Calculations on the reaction MoF6 → MoF6* (between the inhibitors) at a full inhibitor layer of ethanol (bound by EtOH → C2H5O* + ½ H2; 6.7 per nm²) on clean TiN(100) (1.78 nm² surface unit cell) with optB88-vdW//r²SCAN+rVV10 (remark: not checked against measurements; the top may be a constrained point on the way into the layer) yield an ETS relative to the separated reactants of -0.36 eV.

With DD-r²SCAN, we obtain for Zn_Ga in ZnGaInO4 (No. 10) (no cation disorder, net spin moment 2 μB in charge state +1 and 1 μB in charge state 0, charge state +1 being a metastable configuration) (remark: such values missed their lab check) an effective vibrational quantum ħΩ at charge +1 along the generalized coordinate Q between charge states +1 and 0 of 24 meV, a lattice relaxation energy in charge state 0, starting from the relaxed structure of charge state +1 of 1.23 eV, a Huang–Rhys factor S for relaxation in charge state 0 from the geometry of charge state +1 of 36, an effective vibrational quantum ħΩ at charge 0 along the generalized coordinate Q between charge states +1 and 0 of 30 meV and a photoluminescence linewidth at 0 K for recombination of a conduction-band electron with the defect in charge state +1 of 0.48 eV.

Calculations on an O atom (bonded to 2 In and 2 Zn; 3.32 Å from the defect) at interstitial H (charge -1; as a hydroxyl; nearest metals In at 2.5 Å, In at 2.6 Å, Zn at 2.6 Å, Zn at 2.7 Å and In at 2.9 Å) in a-In–Ga–Zn–O with cation ratio In:Ga:Zn = 5:1:6 with DFT (r2SCAN) (remark: such values missed their lab check; a learned potential made the glass; it may ionize in a larger cell; metals trap two of the electrons, and in HSE06 such forms are almost never as stable as charge +1; includes a lasting rearrangement of the glass; the sign means little, as η is near 1) yield an electric quadrupole coupling constant C_Q of the O-17 nucleus of 2.66 MHz and an EFG asymmetry parameter η of 0.93.

Calculations on the W2N (fcc metal with ordered N in half of its octahedral holes)(001) / fcc Rh(111) junction (layers listed bottom to top, 5:15 commensurate supercell, up to 1.5% strain, close-packed directions misaligned by 4° between successive crystals) with RPBE (remark: the same calculation in r2SCAN missed its lab check; an idealized interface) yield a W_adh for W2N (bottom)/Rh (top) of 3.40 J/m2.

With RPBE at r²SCAN's lattice, we obtain for a C_O-Si_Al pair in corundum (Al2O3) (charge -1, C1 symmetry, local vibrational mode: the highest of 2, mainly a stretch of Si-C) (remark: its lab check passed, but had no case like this) a wave number within the harmonic approximation of 1130 cm-1.

With rev-vdW-DF2, we obtain for Br-doped W(100) (one substitutional dopant, site 3.1 Å below the surface) (remark: this method missed its lab check on pure metals; reference state: run without spin, though it may be magnetic) an energy of segregation from the corresponding site 4.6 Å deep to this site (negative if favorable) of -0.60 eV.

With DD-PBE0 on HSE06 geometries, we obtain for N_i in wurtzite ZnO (No. 186) (charge +1, spin 1, about Cs symmetry, nucleus: O with 1 N at 1.25 Å and 2 Zn at 2.11 to 2.13 Å, 1.25 Å from the atom with the most spin) an isotropic hyperfine interaction with the oxygen-17 nucleus of -25.7 MHz, a ¹⁷O anisotropic HFCC A_aniso (A∥ = A_iso + 2A_aniso) of 26.8 MHz, a quadrupolar coupling constant χ of oxygen-17 of -6.89 MHz and a net unpaired spin inside the atomic Voronoi polyhedron of 0.574 electrons.

With hybrid DFT (HSE06), we obtain for a V_Ga-H_i pair in wurtzite GaN (No. 186) (total magnetization (μB): 1 for q = -1, 0 for q = -2) (remark: such energies were too low in their lab check) a vertical transition energy for radiative electron capture, initial charge state -1 of 0.81 eV, a vertical photoionization energy for electron emission from charge state -2 of 2.02 eV, a vertical transition energy for radiative hole capture, initial charge state -2 of 1.19 eV and a vertical optical ionization energy, hole to the valence band, initial charge state -1 of 2.40 eV.

Calculations on the gas-phase dissociative electron attachment e⁻ + ZrCpBr → ZrCp⁻ + Br with r²SCAN-D4//ωB97X-D3(BJ) (remark: not checked against measurements) yield an Eth (thermochemical, 0 K) of 4.29 eV.

Calculations on the gas-phase reaction GeCl3(OH) → GeCl2(OH) + Cl with a collision-limit estimate on ωB97M-V//PBE0-D3(BJ) (remark: not checked against measurements) yield a log₁₀ of the upper-bound high-pressure-limit rate coefficient in s⁻¹ at 200 °C of -24.2, a log₁₀ of the upper-bound high-pressure-limit rate coefficient in s⁻¹ at 300 °C of -16.9 and a log₁₀ of the upper-bound high-pressure-limit rate coefficient in s⁻¹ at 400 °C of -11.8.

With CCSD(T)//PBE0-D3(BJ), we obtain for the gas-phase reaction AlH(CH3)I → Al(CH3) + HI (remark: the same calculation in ωB97M-V missed its lab check on main-group barriers; the saddle lies below the separated products) a transition-state enthalpy relative to reactants at 298 K, one step of 253.1 kJ mol⁻¹.

Calculations on the gas-phase reaction Al(N(CH3)2)2Cp → Al(N(CH3)2)(CH3N)Cp + CH3 with a collision-limit estimate on CCSD(T)//PBE0-D3(BJ) with Lindemann falloff (remark: not checked against measurements) yield a log10 of the upper limit to the rate constant in s⁻¹ at 300 °C in 100 Pa of N2 of -11.9.

Calculations on Ag at the coincidence-type interphase boundary between (111)-oriented Cu and (0001)-oriented, Ta-terminated trigonal Ta2N (one solute per 0.72 nm² of interface, lattice-matched at 13:9 surface cells with a 13.9° twist, mismatch strain of -1.2% and -1.2% taken up by Ta2N) with DFT (r2SCAN) (remark: not checked against measurements; an idealized interface, with no sites tried inside the Ta2N; the conductor would break within itself first) yield a solute segregation energy to the free Cu fracture surface relative to a substitutional site in bulk Cu (negative if bound) of -0.59 eV.

With r²SCAN + T-matrix and Boltzmann transport, we obtain for Li_In in bixbyite In2O3 (indium site of C2 point symmetry, charge q = -2, scattering from mobile carriers omitted, [defect] = 1 × 10²⁶ m⁻³) (remark: this method missed its lab check on dopants that give free carriers; the defect's scattering is probably a little low; the change in the bonds probably reaches beyond the atoms calculated; rough, as an atom is too loosely held to be harmonic) a mean inverse phonon lifetime at 0.5 THz from defect-induced force-constant changes alone of 0.12 ns⁻¹, a mean inverse phonon lifetime at 1 THz from defect-induced force-constant changes alone of 21 ns⁻¹, a mean inverse phonon lifetime at 1.5 THz from defect-induced force-constant changes alone of 42 ns⁻¹, a mean inverse phonon lifetime at 2 THz from defect-induced force-constant changes alone of 73 ns⁻¹, a mean inverse phonon lifetime at 3 THz from defect-induced force-constant changes alone of 45 ns⁻¹ and a mean inverse phonon lifetime at 4 THz from defect-induced force-constant changes alone of 78 ns⁻¹.

With hybrid DFT (HSE06), we obtain for N_O in rutile SnO2 (No. 136) (charge 0, spin 1/2, about C2v symmetry, nucleus: Sn with 6 O at 2.04 to 2.07 Å, 4.7 Å from the atom with the most spin) a net unpaired spin inside the atomic Voronoi polyhedron of -0.001 electrons.

Calculations on the pre-reactive complex in the gas-phase reaction of HfCl4 with C6H5OH to give Hf(OC6H5)Cl3 and HCl (singlet; second reactant: a molecular model of a phenolic hydroxyl; surface modeled: an oxidised carbon mask, or a resist) with PW6B95-D3(BJ)//ωB97X-D3(BJ) (remark: not checked against measurements) yield an enthalpy relative to the separated reactants at 298 K of -58.6 kJ mol⁻¹.